SnWS4 (space group P-3m1, No. 164), neutral tin vacancy, 48-atom cell, chemical potentials of the pure elements by r²SCAN+D3(BJ) -> E_form 3.7 eV
SnGe6Se3Te4 (space group Cm, No. 8), neutral germanium vacancy (site 4 of 6), 42-atom cell, chemical potentials of the pure elements by rVV10 (remark: doubtful) -> E_form 1.0 eV
ZrCs2Se3 (space group Cmcm, No. 63), neutral selenium vacancy (6-fold site), 24-atom cell, chemical potentials of the pure elements by HSE06 -> E_form 3.9 eV
InZnCa (space group Pnma, No. 62), neutral calcium vacancy, 24-atom cell, chemical potentials of the pure elements by HSE06 (remark: doubtful: it includes the strain energy of another functional's geometry) -> E_form 2.3 eV
SnPd2Sc2 (space group R-3m, No. 166), neutral tin vacancy, 35-atom cell, chemical potentials of the pure elements by PBEsol -> E_form 3.5 eV
ordered In0.125Ga0.875P (space group Amm2, No. 38), neutral gallium vacancy (site 3 of 4), 32-atom cell, chemical potentials of the pure elements by HSE06 (remark: doubtful: it includes the strain energy of another functional's geometry) -> E_form 5.3 eV
Ga2Cu2NiPdZr2 (space group P-4m2, No. 115), neutral nickel antisite on the gallium site, 32-atom cell, chemical potentials of the pure elements by r2SCAN -> E_form 1.2 eV
Al9Nb2Ti (space group Fmmm, No. 69), neutral interstitial oxygen atom, 36-atom cell, chemical potentials of the pure elements by MACE-MPA-0 (machine-learned potential) -> E_form -2.4 eV
Nb2TaN3 (space group Imm2, No. 44), neutral nitrogen vacancy (site 2 of 4), 24-atom cell, chemical potentials of the pure elements by SevenNet-l3i5 (machine-learned potential) -> E_form 3.8 eV
Ga2CoIr2FeHf2 (space group P-4m2, No. 115), neutral cobalt vacancy, 32-atom cell, chemical potentials of the pure elements by N12 (remark: doubtful: it includes the strain energy of another functional's geometry) -> E_form 0.8 eV
CaY3Zr2N6 (space group C2/m), neutral N vacancy (next to 2 Ca, 3 Y and 1 Zr), 36-atom cell, from the pure elements by r²SCAN+SOC (remark: doubtful: it includes the strain energy of another functional's geometry) -> E_form 3.9 eV
Al3Ca2Si4 (space group P21, No. 4), neutral aluminum antisite on the calcium site (18-fold site), 36-atom cell, chemical potentials of the pure elements by HSE06 (remark: doubtful: it includes the strain energy of another functional's geometry) -> E_form 2.0 eV